Simulation summary

1. GeSi2N4 (No. 6): optB86b-vdW (remark: doubtful: it includes the strain energy of another functional's geometry) heat of formation -0.9 eV per atom
2. ScTaO4 (scandium tantalate) (No. 65), (100) facet, film 10.0 angstroms in thickness: PBE ionization potential (IP) 6.3 eV